Computed values

crystal, symmetry, system, method, result
PdTa₂Sb₃, P4̄m2, -, PBEsol+DMFT, largest lasting moment of a d shell in the paramagnet 0.018 μB; largest instantaneous moment of a d shell 0.767 μB; mass enhancement of the quasiparticles 1.006
Ag₄Nb, I4/m, (001) in-plane biaxial strain of -1%, PBEsol+DMFT, largest lasting moment of a d shell in the paramagnet 0.803 μB; largest instantaneous moment of a d shell 2.009 μB; mass enhancement of the quasiparticles 1.480
Ni₉Pd₂Li, P3̄m1, fixed LiPd₂Cu₉ cell, PBEsol+DMFT, largest lasting moment of a d shell in the paramagnet 0.492 μB; largest instantaneous moment of a d shell 1.041 μB; mass enhancement of the quasiparticles 3.157
ZrNbAl4, F-43m, -, PBEsol+DMFT, largest lasting moment of a d shell in the paramagnet 0.023 μB; largest instantaneous moment of a d shell 1.746 μB; mass enhancement of the quasiparticles 1.043
RuYNaH₆, F4̄3m, -, PBEsol+DMFT, largest lasting moment of a d shell in the paramagnet 0.019 μB; largest instantaneous moment of a d shell 1.278 μB
Pt₆NbTa₂Mg₃, Cmmm, -, PBEsol+DMFT, largest lasting moment of a d shell in the paramagnet 0.094 μB; largest instantaneous moment of a d shell 1.723 μB; mass enhancement of the quasiparticles 1.022
TiAl, P4/mmm, on the lattice of MnAl, PBEsol+DMFT, largest lasting moment of a d shell in the paramagnet 0.175 μB; largest instantaneous moment of a d shell 1.655 μB; mass enhancement of the quasiparticles 1.182
GaIn₂Co₆Cr₃, Immm, -, PBEsol+DMFT, largest lasting moment of a d shell in the paramagnet 3.055 μB; largest instantaneous moment of a d shell 3.416 μB
Zr₅NbC₆, P3̄m1, -, PBEsol+DMFT, largest lasting moment of a d shell in the paramagnet 0.064 μB; largest instantaneous moment of a d shell 1.645 μB; mass enhancement of the quasiparticles 1.021
L10 FeNi, P4/mmm, -3% [100] uniaxial strain, PBEsol+DMFT, largest lasting moment of a d shell in the paramagnet 2.143 μB; largest instantaneous moment of a d shell 2.535 μB
TiZr₅Si₄, P4/m, -, PBEsol+DMFT, largest lasting moment of a d shell in the paramagnet 0.395 μB; largest instantaneous moment of a d shell 1.650 μB; mass enhancement of the quasiparticles 1.108
AuNi₂MnN, P4/mmm, -, PBEsol+DMFT, largest lasting moment of a d shell in the paramagnet 3.605 μB; largest instantaneous moment of a d shell 3.758 μB
Mn₂B₂Si, Cmmm, (001) in-plane biaxial strain of -1.6%, PBEsol+DMFT, largest lasting moment of a d shell in the paramagnet 0.398 μB; largest instantaneous moment of a d shell 1.836 μB; mass enhancement of the quasiparticles 1.492
CuHgCdMgO₄, Cm, -, PBEsol+DMFT, largest lasting moment of a d shell in the paramagnet 0.867 μB; largest instantaneous moment of a d shell 0.947 μB
Ni₂HfSi₂, Fmmm, -, PBEsol+DMFT, largest lasting moment of a d shell in the paramagnet 0.056 μB; largest instantaneous moment of a d shell 0.963 μB; mass enhancement of the quasiparticles 1.135
Ti₂SSeTe₂, C2, fixed Sn₂SSeTe₂ cell, PBEsol+DMFT, largest lasting moment of a d shell in the paramagnet 0.000 μB; largest instantaneous moment of a d shell 1.530 μB